Calculated properties

formula	symmetry	case	method	result
CoNi3Al4	Pmmm	+2% (100) biaxial strain	DFT (r2SCAN)	V/N 11.9 Å^3/atom
LaOs2Zn2C	P4/mmm	-	HSE12	single-crystal elastic constant C33 246.8 GPa; single-crystal elastic constant C44 87.32 GPa; Poisson's ratio νH in the Hill approximation 0.259; longitudinal sound speed in the polycrystalline material 5.198 km s⁻¹; isotropic aggregate VS 2.966 km s⁻¹; Debye temperature from elastic constants 390.6 K